When an extra lanthanum atom in fluorosilicate glass (SiOF) with F content of 7% (charge state q = +1, arithmetic mean over cells) is calculated with DFT-r2SCAN (remark: the glass is a bond-switching model; charge or spin leaves the guest in some cells), the Bader charge of La (at the transition state of migration) is 2.27 e, the net spin moment (at the transition state of migration) is 0 μB, the distance from La to its nearest atom (at the transition state of migration) is 2.02 Å and the strain energy of the glass (at the transition state of migration) is 9.79 eV.
When lanthanum interstitial in amorphous Ga2O3 (in the +3 charge state, mean over the most stable site of each cell) is calculated with DFT-r2SCAN (remark: a learned potential made the glass), the Bader charge of La is 2.23 e and the net spin moment is 0 μB.
We ran DFT-r2SCAN on an extra La atom in hydrogenated amorphous carbon (a-C:H) with 36% H (charge 0, mean over cells) (remark: the glass is a bond-switching model; charge or spin leaves the guest in some cells) and found that its Bader charge of La (at the transition state of migration) is 1.73 e, its net spin moment (at the transition state of migration) is 1 μB, its distance from La to its nearest atom (at the transition state of migration) is 2.08 Å and its strain energy of the glass (at the transition state of migration) is 4.08 eV.
We ran DFT-r2SCAN on lanthanum interstitial in amorphous Si3N4 (in the +3 charge state, mean over the most stable site of each cell) (remark: a learned potential made the glass; the guest binds to a flaw of the glass in some cells) and found that its Bader charge of La is 2.08 e and its net spin moment is 0 μB.
We ran DFT-r2SCAN on an extra La atom in amorphous La2O3 (charge +3, mean over cells) (remark: a learned potential made the glass; a saddle is unconfirmed) and found that its Bader charge of La (at the transition state of migration) is 1.99 e, its net spin moment (at the transition state of migration) is 0 μB, its distance from La to its nearest atom (at the transition state of migration) is 2.19 Å and its strain energy of the glass (at the transition state of migration) is 6.69 eV.
When lanthanum interstitial in amorphous Ru50Ta50 (optimized from starting points in the largest free-volume pockets, avg. over sites) is calculated with DFT-r2SCAN (remark: a learned potential made the glass), the Bader charge of La (at the easiest hop's saddle) is 0.85 e, the Bader volume of La (at the easiest hop's saddle) is 18.6 Å³, the magnetic moment of La (at the easiest hop's saddle) is 0.0 μB and the distance from La to its nearest atom (at the easiest hop's saddle) is 2.51 Å.
When an extra La atom in amorphous Si2N2O (charge +1, mean over cells) is calculated with DFT-r2SCAN (remark: a learned potential made the glass), the Bader charge of La (at the transition state of migration) is 1.90 e, the net spin moment (at the transition state of migration) is 0 μB, the distance from La to its nearest atom (at the transition state of migration) is 2.23 Å and the strain energy of the glass (at the transition state of migration) is 8.39 eV.
When an extra La atom in methyl-doped organosilicate glass (SiCOH) at one CH3 to three Si (charge state q = +1, arithmetic mean over cells) is calculated with DFT-r2SCAN (remark: the glass is a bond-switching model), the Bader charge of La (at the start of migration) is 2.18 e, the net spin moment (at the start of migration) is 0 μB, the distance from La to its nearest atom (at the start of migration) is 2.12 Å and the strain energy of the glass (at the start of migration) is 8.40 eV.
When one extra La atom in organosilicate glass (SiCOH) with a 1:1 methyl:Si ratio (in the +2 charge state, mean over the most stable site of each cell) is calculated with DFT-r2SCAN (remark: the glass is a bond-switching model), the Bader charge of La is 1.72 e and the net spin moment is 1 μB.
When an additional La atom in organosilicate glass (SiCOH) with a 25% fraction of CH2 bridging groups (in the 0 charge state, mean over the most stable site of each cell) is calculated with DFT-r2SCAN (remark: the glass is a bond-switching model), the Bader charge of La is 1.60 e and the net spin moment is 1 μB.
When an extra La atom in amorphous AlN (charge +2, mean over cells' lowest sites) is calculated with DFT-r2SCAN (remark: a learned potential made the glass; charge or spin leaves the guest in some cells), the Bader charge of La is 1.78 e and the net spin moment is 1 μB.
When an extra La atom in amorphous SiBCN with 8% H (charge +1, mean over cells) is calculated with DFT-r2SCAN (remark: the glass is a bond-switching model; the guest binds to a flaw of the glass in some cells), the Bader charge of La (at the start of migration) is 2.01 e, the net spin moment (at the start of migration) is 0 μB, the distance from La to its nearest atom (at the start of migration) is 2.41 Å and the strain energy of the glass (at the start of migration) is 2.55 eV.